- Ag2 Au1 F6 Ga1 (C2/m): GGA-PBEsol electron effective mass 0.95 m_e
- C₇H₆N₄Te (P1̄): HSE06+D3(BJ) electron effective mass 2.89 m_e
- Li2MgBr4 (Cmmm): LDA electron effective mass 0.28 m_e
- HfZrS3Se (Cm): rev-vdW-DF2 (remark: doubtful) electron effective mass 0.56 m_e
- huntite-type YAl₃B₄O₁₂, external pressure of 8 GPa: r²SCAN (remark: doubtful) electron effective mass 2.31 m_e
- CsBiSSe (R3m), +1.6% biaxial strain in the (0001) plane, other dimensions held: GGA-PBEsol electron effective mass 0.19 m_e
- CH₄As₂O (P4̄2₁m), external pressure of 3 GPa: PBEsol+D3(BJ) electron effective mass 0.78 m_e
- Al4 As4 In1 Sb1 (I4̄m2): SCAN electron effective mass 0.13 m_e
- Br2 Cl4 K2 Te1 (I4/mmm): vdW-DF3-opt1 electron effective mass 0.42 m_e
- 9R-zinc sulfide: r²SCAN electron effective mass 0.20 m_e [experimental value: ZnS (phase not stated): electron mass 0.27 m_e]
- Ga1 Hf1 Li1 Pt1 (F4̄3m): rSCAN electron effective mass 1.59 m_e
- Mn4 Si7 (P4̄c2), ε_[001] = -1.6%, uniaxial: AM05 (remark: doubtful) electron effective mass 4.89 m_e
- C2N4O4Se3 (C2/c), on the lattice of C2N4O4S3: r2SCAN+D3(BJ) electron effective mass 1.90 m_e
- Ba1 Pb2 Se4 Sr1 (P2/m): LDA electron effective mass 0.20 m_e
- Li1 Nb1 Rh1 Tl1 (F4̄3m): r²SCAN electron effective mass 0.35 m_e
- Cl1 F6 K1 (R3̄m), ε_biax = -0.8% in the (112̄0) plane: BLYP+D3 (remark: doubtful) electron effective mass 1.48 m_e